First-principles data

With r2SCAN, we obtain for cubic TiRuRhIn (F-43m) a shear modulus of 98.4 GPa, a Young's modulus of 255 GPa, a Poisson ratio of 0.29, a density of 9.91 g/cm³, a hydrostatic bulk modulus of 207 GPa and a universal anisotropy index of 0.02.